According to optPBE-vdW, BaMgNi5P2 (space group P4/mmm) (remark: doubtful: it includes the strain energy of another functional's geometry) has a formation energy of -0.56 eV per atom.
At the HSE06 level, WMo2Te6 (space group P-6m2) (remark: doubtful: it includes the strain energy of another functional's geometry) shows a formation energy of -0.26 eV per atom.
According to rev-vdW-DF2, SeS2 (space group Pa-3) has a formation energy of 0.35 eV per atom.
At the WC level, PbGe8Si3 (space group P3m1) (remark: doubtful: it includes the strain energy of another functional's geometry) shows a formation energy of 0.12 eV per atom.
At the r2SCAN+rVV10 level, GeSSe (space group Pm) shows a formation energy of -0.25 eV per atom.
At the optB88-vdW level, AgCu3S2 (space group R-3m) shows a formation energy of -0.05 eV per atom.
At the PBEsol level, NiCu8In5 (space group Amm2) shows a formation energy of 0.05 eV per atom.
According to PBEsol, CoCu3Sn4 (space group P4/mmm) has a formation energy of 0.18 eV per atom.
According to PBEsol, HfIrIn5 (space group P4/mmm) has a formation energy of -0.15 eV per atom.
At the r2SCAN level, SrZrF6 (space group R-3) shows a formation energy of -4.12 eV per atom.
At the PBEsol level, Na4Ga3Ge (space group Pmm2) shows a formation energy of -0.01 eV per atom.
According to SCAN, CaHgGe (space group P63/mmc) (remark: doubtful: it includes the strain energy of another functional's geometry) has a formation energy of -0.60 eV per atom.
According to RPA@r2SCAN, TaRh3 (space group P63/mmc) has a formation energy of -0.61 eV per atom.
At the r2SCAN+rVV10 level, TaW4Co4 (space group I4/mmm) shows a formation energy of 0.31 eV per atom.
According to TM, BaCr2GaO8 (space group P-3) (spins ferromagnetic) (remark: doubtful: it includes the strain energy of another functional's geometry) has a formation energy of -2.04 eV per atom.
At the r2SCAN level, Mg3TiRh4 (space group P4/mmm) shows a formation energy of -0.70 eV per atom.